{"compound": "amorphous Ga-Zn oxide (Ga:Zn = 2:1)", "system": "H atom (of a hydroxyl; nearest O at 0.987 and 1.87 Å; its O has Ga at 1.90 Å (which has 4 O), Zn at 1.98 Å (4 O), Zn at 2.46 Å (3 O)) at interstitial H (charge -1; as a hydroxyl; nearest metals Ga at 2.4 Å, Zn at 2.5 Å, Zn at 2.6 Å, Zn at 2.6 Å and Ga at 2.7 Å)", "method": "HSE06 on r2SCAN geometries", "remark": "such values missed their lab check, which had only other elements; a learned potential made the glass; metals trap two of the electrons; includes a lasting rearrangement of the glass", "C_Q(²H) [MHz]": 0.228, "quadrupole asymmetry parameter η": 0.05}
{"compound": "amorphous gallium-zinc oxide (5:1 Ga:Zn)", "system": "H atom (neighbours Ga at 1.52 Å (which has 3 O); nearest O at 2.31 and 2.80 Å) at an O vacancy holding two H (charge 0; as two H on metals; the missing O was bonded to 3 Ga; nearest metals Ga at 1.9 Å, Ga at 2.1 Å, Ga at 2.6 Å, Ga at 3.0 Å and Ga at 3.4 Å)", "method": "HSE06 on r2SCAN geometries", "remark": "such values missed their lab check, which had only other elements; a learned potential made the glass", "C_Q(²H) [MHz]": 0.087, "quadrupole asymmetry parameter η": 0.07}
{"compound": "In-Ga-Zn oxide (amorphous, 1:3:6 metal atomic ratio)", "system": "H atom (neighbours Zn at 1.64 Å (which has 3 O), Zn at 1.69 Å (3 O); nearest O at 2.87 and 2.89 Å) at an O vacancy holding one H (charge +1; as H on metal; the missing O was bonded to 4 Zn; nearest metals Zn at 1.8 Å, Zn at 2.1 Å, Zn at 2.7 Å, Zn at 2.8 Å and Ga at 3.5 Å)", "method": "DFT (r2SCAN)", "remark": "such values missed their lab check, which had only other elements; a learned potential made the glass", "C_Q(²H) [MHz]": 0.065, "quadrupole asymmetry parameter η": 0.44}